Measurements on Cd0.4Zn0.6Te (alloy, zinc blende, F-43m) find an optical gap of 1.7 eV (film, direct; thermally evaporated, annealed at 400 C in Ar, UV-VIS-NIR spectroscopy). Cd2Zn3Te5 (I-4m2) (+3.6% shear strain between [100] and [001]) was studied in AM05, where its computed smallest valence-to-conduction band gap at the same k-point equals 0.904 eV.
Within HSE, MgCd4Te5 (R3m) (+0.75% uniaxial strain along [1-100]) is found to have a computed smallest valence-to-conduction band gap at the same k-point of 1.691 eV, a strain energy per atom of 0.251 meV per atom and an applied uniaxial stress (σ > 0 for tension) of 0.308 GPa.
Within HISS, double perovskite Ba2ScNbO6 (Fm-3m) is found to have a computed smallest valence-to-conduction band gap at the same k-point of 4.984 eV.
Within optB88-vdW, ZrMo2O8 (Pmn21) (+1% uniaxial strain along [010]) is found to have a computed smallest valence-to-conduction band gap at the same k-point of 3.288 eV.